Computed values

* KUSiO5(OH) (P21): HSE06 theoretical VBM–CBM gap 4.2 eV